(010) FeGeMn surface in Pmmn, film 7.5 angstroms in thickness / HSE12s / E_vac − EF 4.36 eV
(100) As2Fe4Sc surface in P42/mnm, film 10.4 angstroms in thickness / HSE06 (remark: doubtful) / E_vac − EF 4.71 eV
(110) MgRhScZn surface in F-43m, film 4.5 angstroms in thickness / PBEsol / E_vac − EF 3.40 eV
Ba4In2O in I41/amd, (001) surface, 22.8 Å film / HISS / E_vac − EF 2.52 eV
Hf3AuCu2Zn3 in P-62m, (10-10) surface, 6.0 Å film / r2SCAN / E_vac − EF 3.92 eV
(10-10) Be2Ru surface in P63/mmc, film 11.2 angstroms in thickness / r2SCAN+SOC / E_vac − EF 4.61 eV
Nb4SiBi2, (100) film, about 10 Å thick (on the ordered crystal's own axes), with Ti for the outermost Nb / r2SCAN / E_vac − EF 4.28 eV
(101) Mg5Sc4 surface in I4/mmm, film 8.4 angstroms in thickness / r2SCAN / E_vac − EF 3.46 eV